First-principles data

crystal	system	method	remark	result
interstitial O defect in the near-interface region of an amorphous HfO$_2$/monolayer MoS$_2$ stack	3.7 Å from interface 2 in a-HfO$_2$, coordinated by 1 Hf and 1 O in the +1 charge state and by 3 Hf in the -2 charge state	HISS	one site in one model; a metastable level in HSE06; not converged with the cell's size; its depth differs with its charge; the same calculation in HSE06 missed its lab check	ε(-1/-2) − E$_{VBM}$ (monolayer MoS$_2$) 0.70 eV
O vacancy with added N near the interface of amorphous Al$_2$O$_3$ on monolayer MoS$_2$	within non-crystalline Al$_2$O$_3$, 1.5 Å from interface no. 1	TASK	one site in one model; the glass itself may hold the carrier; includes a wider rearrangement of the stack; the defect moves or rebonds away from this site; its depth differs with its charge; the same calculation in HSE06 missed its lab check	ε(+2/+1) − E$_{VBM}$ (monolayer MoS$_2$) 0.30 eV